cubic indium oxide, Fe-for-In substitution ($\mathrm{Fe_{In}}$), S6-symmetric In site, charge +1, 4 unpaired electrons / r2SCAN / Fe off-site displacement Δr 0.00 Å